Computed values

Compound; Space group; Functional; Average distance d_avg from Ti to the 15 nearest atoms [Å]
ZrTiGe; Ima2; DFT-r2SCAN; 3.144